{"compound": "elpasolite K₂NaScF₆", "method": "CHGNet 0.3.0 (machine-learned potential)", "shear modulus (Hill average) [GPa]": 16.26, "Young's modulus (Hill average) [GPa]": 42.53, "elastic constant C11 [GPa]": 65.24, "elastic constant C12 [GPa]": 22.71, "elastic constant C44 [GPa]": 13.57, "Poisson's ratio (Hill average)": 0.308}
{"compound": "Ba₂CaN₂", "space_group": "I4/mmm", "method": "PET-OMat-S (machine-learned potential)", "shear modulus (Hill average) [GPa]": 18.46, "Young's modulus (Hill average) [GPa]": 47.89, "elastic constant C11 [GPa]": 63.62, "elastic constant C12 [GPa]": 11.07, "elastic constant C13 [GPa]": 36.23, "elastic constant C33 [GPa]": 78.57}
{"compound": "antiperovskite Ca₃NTl", "method": "PET-OMAD-S (machine-learned potential)", "shear modulus (Hill average) [GPa]": 30.02, "Young's modulus (Hill average) [GPa]": 75.49, "elastic constant C11 [GPa]": 84.88, "elastic constant C12 [GPa]": 35.41, "elastic constant C44 [GPa]": 34.16, "Poisson's ratio (Hill average)": 0.258}
{"compound": "Al3P2N", "space_group": "Imm2", "method": "PET-MAD-S 1.6 (machine-learned potential)", "shear modulus (Hill average) [GPa]": 66.52, "Young's modulus (Hill average) [GPa]": 166.1, "Poisson's ratio (Hill average)": 0.249, "Vickers hardness (empirical estimate) [GPa]": 10.04, "longitudinal speed of sound in a polycrystal [km/s]": 8.700, "transverse speed of sound in a polycrystal [km/s]": 5.032}
{"compound": "Co₂ZrSi₂", "space_group": "I4/mmm", "system": "pressure: 10 GPa", "method": "PET-OMAD-S (machine-learned potential)", "shear modulus (Hill average) [GPa]": 121.7, "Young's modulus (Hill average) [GPa]": 310.0, "elastic constant C11 [GPa]": 348.3, "elastic constant C12 [GPa]": 170.4, "elastic constant C13 [GPa]": 157.0, "elastic constant C33 [GPa]": 389.9}
{"compound": "chernovite (YAsO₄)", "method": "PBEsol", "shear modulus (Hill average) [GPa]": 56.62, "Young's modulus (Hill average) [GPa]": 149.2, "elastic constant C11 [GPa]": 240.3, "elastic constant C12 [GPa]": 43.35, "elastic constant C13 [GPa]": 93.32, "elastic constant C33 [GPa]": 318.4}
{"compound": "WTiC", "space_group": "I4̄m2", "method": "PET-OMAD-S (machine-learned potential)", "shear modulus (Hill average) [GPa]": 89.65, "Young's modulus (Hill average) [GPa]": 235.1, "elastic constant C11 [GPa]": 451.7, "elastic constant C12 [GPa]": 145.2, "elastic constant C13 [GPa]": 138.0, "elastic constant C33 [GPa]": 229.2}
{"compound": "ordered Cs₀.₂₅K₀.₇₅Cl", "space_group": "Pm3̄m", "method": "PBE", "shear modulus (Hill average) [GPa]": 8.05, "Young's modulus (Hill average) [GPa]": 20.57, "highest zone-centre vibration of the computed cell [cm⁻¹]": 161.3, "energy of mixing from KCl and CsCl in the Fm-3m structure [meV/atom]": 34.00, "Poisson's ratio (Hill average)": 0.278, "longitudinal speed of sound in a polycrystal [km/s]": 3.394}
{"compound": "Li₂CN₂", "space_group": "I4/mmm", "method": "PBEsol", "shear modulus (Hill average) [GPa]": 15.77, "Young's modulus (Hill average) [GPa]": 42.94, "elastic constant C11 [GPa]": 63.27, "elastic constant C12 [GPa]": 31.26, "elastic constant C13 [GPa]": 43.68}
{"compound": "ordered Mg₂Sn₀.₂₅Si₀.₇₅", "space_group": "Pm3̄m", "method": "PBEsol", "shear modulus (Hill average) [GPa]": 38.93, "Young's modulus (Hill average) [GPa]": 93.83, "highest zone-centre vibration of the computed cell [cm⁻¹]": 328.1, "energy of mixing from Mg2Si and Mg2Sn in the Fm-3m structure [meV/atom]": 13.93, "Poisson's ratio (Hill average)": 0.205, "longitudinal speed of sound in a polycrystal [km/s]": 6.500}
{"compound": "α-Ge", "system": "pressure: 2 GPa", "lab value": "Ge (Fd-3m): shear modulus = 54.5 GPa (isotropic aggregate from single-crystal data); Ge (Fd-3m) at ambient pressure: C11 = 128.9 GPa (single crystal, 298 K), C12 = 48.23 GPa (single crystal, 298 K); Ge (diamond, Fd-3m) at ambient pressure: Young's modulus = 136 GPa (isotropic polycrystal average), C44 = 68 GPa (300 K)", "method": "PBEsol", "shear modulus (Hill average) [GPa]": 50.35, "Young's modulus (Hill average) [GPa]": 124.2, "elastic constant C11 [GPa]": 126.0, "elastic constant C12 [GPa]": 53.25, "elastic constant C44 [GPa]": 62.63}
{"compound": "HfNbAl₆", "space_group": "Cmmm", "method": "PET-OMAD-S (machine-learned potential)", "shear modulus (Hill average) [GPa]": 86.14, "Young's modulus (Hill average) [GPa]": 205.5, "highest zone-centre vibration of the computed cell [cm⁻¹]": 349.0, "energy of mixing from HfAl3 and NbAl3 in the I4/mmm structure [meV/atom]": 11.52, "Poisson's ratio (Hill average)": 0.193, "longitudinal speed of sound in a polycrystal [km/s]": 6.404}